According to DFT-HSE06, CaO$_3$ [Aea2] has a high-frequency dielectric constant ε$_∞$ of 2.81, an optical refractive index of 1.67, a birefringence Δn of 0.068, a normal-incidence reflectance below the band gap of 0.064 and an electronic polarizability of 4.32 Å³ per formula unit.

At the DFT-r2SCAN level, F$_6$K$_4$Pb [R-3c] (remark: has imaginary modes) shows a high-frequency dielectric constant ε$_∞$ of 2.20, an optical refractive index of 1.48, a birefringence Δn of 0.022, a normal-incidence reflectance below the band gap of 0.038, an electronic polarizability of 14.4 Å³ per formula unit and a highest polar longitudinal optical phonon frequency of 348 cm⁻¹.

According to DFT-HSE06, CuH$_{12}$I$_4$N$_4$ [C2/m] has a high-frequency dielectric constant ε$_∞$ of 4.43, an optical refractive index of 2.10, a birefringence Δn of 0.985, a normal-incidence reflectance below the band gap of 0.126 and an electronic polarizability of 39.9 Å³ per formula unit.

At the DFT-r2SCAN level, NZP-type O$_{24}$P$_6$SrZr$_4$ shows a high-frequency dielectric constant ε$_∞$ of 2.87, an ionic dielectric constant ε$_{ion}$ of 8.01, an optical refractive index of 1.69, a birefringence Δn of 0.009, a normal-incidence reflectance below the band gap of 0.066 and an electronic polarizability of 47.4 Å³ per formula unit.

According to r2SCAN and r2SCAN+rVV10, Sr2CaS3 [P-3m1] has a high-frequency dielectric constant ε$_∞$ of 4.41, an ionic dielectric constant ε$_{ion}$ of 5.97, an optical refractive index of 2.10, a birefringence Δn of 0.001, a normal-incidence reflectance below the band gap of 0.126 and an electronic polarizability of 19.6 Å³ per formula unit.

At the DFT-r2SCAN level, Ca4LaO(BO3)3 [Cm] shows a high-frequency dielectric constant ε$_∞$ of 3.05, an ionic dielectric constant ε$_{ion}$ of 8.34, an optical refractive index of 1.75, a birefringence Δn of 0.033, a normal-incidence reflectance below the band gap of 0.074 and an electronic polarizability of 22.5 Å³ per formula unit.

According to DFT-HSE06, ZnMnO(PO4) [C2/c] has a high-frequency dielectric constant ε$_∞$ of 3.57, an optical refractive index of 1.89, a birefringence Δn of 0.200, a normal-incidence reflectance below the band gap of 0.095 and an electronic polarizability of 9.94 Å³ per formula unit.

According to DFT-r2SCAN, Al$_2$InN$_3$ [Cc] has a high-frequency dielectric constant ε$_∞$ of 5.11, an ionic dielectric constant ε$_{ion}$ of 4.26, an optical refractive index of 2.26, a birefringence Δn of 0.027, a normal-incidence reflectance below the band gap of 0.150 and an electronic polarizability of 9.87 Å³ per formula unit.

According to DFT-HSE06, BaO$_8$P$_2$Pd [C2/m] has a high-frequency dielectric constant ε$_∞$ of 3.76, an optical refractive index of 1.94, a birefringence Δn of 0.172, a normal-incidence reflectance below the band gap of 0.102 and an electronic polarizability of 18.4 Å³ per formula unit.

At the DFT-r2SCAN level, Dion–Jacobson Ca$_2$Nb$_3$O$_{10}$Rb (remark: has imaginary modes) shows a high-frequency dielectric constant ε$_∞$ of 4.19, an optical refractive index of 2.05, a birefringence Δn of 0.151, a normal-incidence reflectance below the band gap of 0.118, an electronic polarizability of 28.3 Å³ per formula unit and a highest polar longitudinal optical phonon frequency of 932 cm⁻¹.

At the DFT-HSE06 level, Ca2Sn3O8 [C2/m] shows a high-frequency dielectric constant ε$_∞$ of 3.30, an optical refractive index of 1.82, a birefringence Δn of 0.127, a normal-incidence reflectance below the band gap of 0.084 and an electronic polarizability of 18.7 Å³ per formula unit.

At the DFT-r2SCAN level, O$_6$SnTiZr [P4$_2$nm] shows a high-frequency dielectric constant ε$_∞$ of 5.07, an ionic dielectric constant ε$_{ion}$ of 34.1, an optical refractive index of 2.25, a birefringence Δn of 0.138, a normal-incidence reflectance below the band gap of 0.148 and an electronic polarizability of 14.6 Å³ per formula unit.